DFT results

According to HSE, CaO [Pm-3m] has a computed band gap of 4.42 eV. In experiments on CaO (Fm-3m), the band gap is 6.9 eV (direct, from optical data).
At the HSEsol level, Sr2IrRhIn4 [Amm2] shows a computed band gap of 0.00 eV.
According to HISS, BiSb3SeTe5 [Cm] has a computed band gap of 0.52 eV.
At the N12-SX level, CoIn2 [P4/mmm] shows a computed band gap of 0.00 eV.
At the HSE03 level, Cu2FeBr4 [I-42m] shows a computed band gap of 2.50 eV.
According to AM05, TiNbAl6 [C2/m] has a computed band gap of 0.00 eV.
At the rMS-RPBEl level, VNi5 [F-43m] (same cell size and shape as ZrNi5) shows a computed band gap of 0.00 eV.
According to HSEsol, InAl3N4 [P3m1] (+2.4% equibiaxial strain in (0001), other strain components zero) has a computed band gap of 2.54 eV.
At the DFT-LDA level, Ag4Al3 [Immm] (+1% isotropic strain within the (001) plane) shows a computed band gap of 0.00 eV.
At the HSE12 level, Ga3GeCN3 [Pm] (at 3 GPa) shows a computed band gap of 3.76 eV.
According to HSE12s, CaAl2B2O7 [R32] has a computed band gap of 6.77 eV.
At the r2SCAN+D3(BJ) level, Ag2LiSb [P63/mmc] shows a computed band gap of 0.00 eV.